Simulation summary

## InAlSTe (Pm), +0.5% biaxial strain in the (001) plane
r2SCAN0 results
computed smallest direct gap: 2.777 eV

## AlSiS (R-3m), at 2 GPa
r2SCAN+D3(BJ) results
remark: without LO-TO splitting
highest-frequency Γ mode without LO–TO splitting: 541 cm^-1

## HfSH$_{2}$ (#31)
HSE06 results
computed E$_{gap}$: 0.67 eV

## PbRuTeO6 (P312), +1% biaxial strain in the (0001) plane
LAK results
magnetic moment: 0.22 Bohr magnetons per atom

## TiSnSe$_{4}$ (#12), +2.4% biaxial strain in the (100) plane, other dimensions held
HSE06+D3(BJ) results
near-Fermi-level density of states (DOS, window half-width ≈ 0.2 eV): 0.124 states/eV per atom
strain energy per atom: 12.10 meV per atom
average in-plane normal stress (+ tensile, − compressive): 3.364 GPa

## Sc$_{7}$Ti (#187)
PET-OMAD-S (machine-learned potential) results
modulus of rigidity (Hill average): 30.98 GPa
Young's modulus (Voigt–Reuss–Hill average): 77.63 GPa
maximum zone-centre vibrational frequency of the computational cell: 219.3 cm^-1
ΔE$_{mix}$ vs. P63/mmc Ti and P63/mmc Sc: 41.15 meV per atom
ν$_{VRH}$: 0.253
longitudinal wave speed c$_{L}$ in a polycrystal: 5.297 km s⁻¹

## Zn4S2SeTe (R3m)
MACE-MPA-0 (machine-learned potential) results
remark: without LO-TO splitting
highest-frequency Γ mode without LO–TO splitting: 237 cm^-1

## Sn7Sb (I-42m), on the lattice of Sn7Ge
PBEsol results
lowest optical-branch frequency at the BZ center (negative for an imaginary mode): 22.60 cm^-1

## CdHg$_{2}$Be$_{2}$Te$_{5}$ (#160)
r²SCAN results
lowest optical-branch frequency at the BZ center (negative for an imaginary mode): 14.89 cm^-1

## NbRh$_{2}$Hg (#139)
PBEsol results
single-crystal elastic constant C13: 197.2 GPa
single-crystal elastic constant C33: 321.0 GPa
single-crystal elastic constant C44: 114.4 GPa
ν$_{VRH}$: 0.330
longitudinal wave speed c$_{L}$ in a polycrystal: 5.091 km s⁻¹
isotropic aggregate V$_{S}$: 2.564 km s⁻¹

## AlGa3GeO8 (Cm)
LDA results
remark: doubtful: it includes the strain energy of another functional's geometry
energy of mixing ΔE$_{mix}$ (reference states: Ga$_{4}$GeO$_{8}$ and Al$_{4}$GeO$_{8}$, both in space group C2/m): 4.202 meV per atom

## CaGa$_{2}$As$_{2}$O$_{7}$ (#155)
r²SCAN results
average electron effective mass: 1.52 m_0

## Na$_{2}$ZnO$_{2}$ (#72)
GW (G0W0 from r2SCAN) results
computed E$_{gap}$: 3.48 eV

## MgAgZn2 (I4/mmm)
HSE06 results
formation energy: -0.08 eV atom⁻¹

## TiSi$_{2}$O$_{6}$ (#162)
r²SCAN results
lowest optical-branch frequency at the BZ center (negative for an imaginary mode): 272.7 cm^-1
average ε$_{∞}$: 4.855
zero-frequency electronic refractive index (directional average): 2.203
extraordinary minus ordinary refractive index: 0.169

## Sn$_{2}$Ge$_{3}$S$_{2}$Se$_{3}$ (#160), at 2 GPa
HSE06 results
computed smallest direct gap: 0.372 eV